Computed values

At the DFT (r2SCAN) level, Y₄RuSn in C2/c shows a states at Fermi level with spin-orbit coupling of 0.76 per eV per atom.

At the DFT (r2SCAN) level, HfTiCuZn in F-43m shows a states at Fermi level with spin-orbit coupling of 0.68 per eV per atom and a cohesive energy with spin-orbit coupling of 4.16 eV/atom.